Calculated properties

Ge₄HfO₁₆Si₂Sn in C2/m / r²SCAN / energy of mixing from SnGe2SiO8 and HfGe2SiO8 in the P2/m structure: 4.759 meV/atom